- Al2Cu (space group C2/m, no. 12), (100) surface, film 15.9 angstroms in thickness: LDA calculated band gap 0.00 eV; vs observed: bulk Al2Cu (Al2Cu type, I4/mcm): band gap = 0 eV (a metal, no gap)
- YAlSc4N6 (space group Cm, no. 8): LDA calculated band gap 0.00 eV
- Hf3ZrS4Se4 (space group P3m1, no. 156): PBE0@PBE calculated band gap 1.99 eV
- AlInB2O6 (space group R-3, no. 148): GW (G₀W₀@PBE) calculated band gap 6.44 eV